* In2Ga4N4SbP in Cm: PET-OMat-S (machine-learned potential) shear modulus (Hill average) 43.07 GPa, Young's modulus (Hill average) 111.3 GPa, highest zone-centre vibration of the computed cell 630.3 cm⁻¹, Poisson's ratio (Hill average) 0.292, longitudinal speed of sound in a polycrystal 4.960 km/s, transverse speed of sound in a polycrystal 2.688 km/s
* AuPt2La in P4/mmm: HSE06 density of states within about 0.2 eV of the Fermi level 0.267 states/eV per atom, mean Fermi velocity 4.699 10⁵ m/s
* SnSrN2 in I-42d: PBEsol+D3(BJ)-ATM (remark: doubtful) static dielectric constant 16
* Cu4PtMg in F-43m: PBEsol lowest optical phonon at the zone centre (negative if imaginary) 78.97 cm⁻¹, electron-phonon coupling constant λ 0.252, electrons' mean free path at 300 K 10.84 nm
* HfLi in P4/nmm: r2SCAN resistivity from phonons at 300 K (in the basal plane) 31.72 μΩ cm, resistivity from phonons at 300 K (along c) 39.03 μΩ cm, electron-phonon coupling constant λ 0.349, electrons' mean free path at 300 K 6.150 nm
* chalcopyrite ZnSiP2 in I-42d: r2SCAN+SOC volume 19 Å³ per atom
* half-Heusler BiPtDy: optB86b-vdW+U density of states within about 0.4 eV of the Fermi level 1.490 states/eV per atom, spin polarisation near the Fermi level -89.91 %, largest spin moment on one atom 4.826 μB
* Sr3Ga2SnSi in Imm2: HSE06 volume 29 Å³ per atom